Computed values

According to DFT (r2SCAN), orthorhombic BaSr2O3 (103) (Immm) (outermost layer BaSr2O3, subsurface BaSr2O3, from the bulk band edges) has an electron affinity of 0.48 eV. According to DFT (r2SCAN), tetragonal Mg5Pt4Au (100) (P4/mmm) (outermost layer 5 Mg, subsurface Pt4Au) has a work function of 2.76 eV.